{"formula": "*Mo(NH)Cl2 + *H → *Mo(NH)Cl + *HCl over Mo/N-terminated β-phase Mo2N(001)", "xc": "rev-vdW-DF2", "remark": "this method missed its lab check; the saddle is only one stage's, and another may be higher; DFT didn't follow the whole path", "energy barrier measured from the isolated adsorbed reactants [eV]": 2.42}
{"formula": "amorphous SiO2 with 4.1 OH/nm²", "case": "reaction O-[C6H12BO2]* + MoO2Cl2 → O-MoOCl2(O[C6H12BO2])* at a full inhibitor layer of pinacolborane (bound by HBpin + H* → BC6H12O2* + H2; 2.8 per nm²), less one molecule per cell,, surface cell area 1.45 nm²", "xc": "rev-vdW-DF2//r²SCAN+rVV10", "remark": "not checked against measurements; one patch of a glass that a learned potential made; the slab has a lower form", "TS energy relative to separated reactants [eV]": 0.99, "activation barrier relative to the adsorbed state [eV]": 1.50, "ΔEr for forming the adsorbed products from the non-interacting reactants [eV]": -0.03}